DFT results

Q: What does rev-vdW-DF2 give for 1T-TiSSe?
A: The volume is 20.2 Å³/atom.

Task: estimate the PBEsol result for a (10-10) slab of CsNiI3 (space group P6_3/mmc) (t_film = 20.5 Å) (remark: not the ground state).
Answer: ionization energy 4.16 eV